Calculated properties

DD-PBE0 on HSE06 geometries run on wurtzite GaN in P63mc, Si on N's site, charge 0, spin 1/2, about C1 symmetry, nucleus: Ga with 4 N at 1.93 to 1.95 Å, 4.94 Å from the atom with the most spin finished: quadrupole coupling eQVzz/h of ⁶⁹Ga = -3.77 MHz, net spin on the atom (in its Voronoi cell) = 0.005 electrons
HSE06 run on beta-Ga2O3 in C2/m, interstitial O, charge -1, spin 1/2, about Ci symmetry, nucleus: Ga with 6 O at 1.87 to 2.11 Å, 3.43 Å from the atom with the most spin, mean of 2 alike (remark: this charge is never the stable one) finished: quadrupole coupling eQVzz/h of ⁶⁹Ga = -21.0 MHz, field-gradient asymmetry η = 0.63, net spin on the atom (in its Voronoi cell) = -0.001 electrons, net s spin on the atom (in its PAW sphere) = -0.001 electrons, net p spin on the atom (in its PAW sphere) = -0.001 electrons, net d spin on the atom (in its PAW sphere) = 0.001 electrons
HSE06 run on IGZO (InGaZnO4) in P2/m, No. 10, Li_Zn defect, Ga and Zn ordered in rows, charge 0, spin 1/2, about C1 symmetry, nucleus: Ga with 5 O at 1.87 to 2.12 Å, 1.91 Å from the atom with the most spin (remark: the sign means little, as η is near 1) finished: quadrupole coupling eQVzz/h of ⁶⁹Ga = -12.7 MHz, field-gradient asymmetry η = 0.96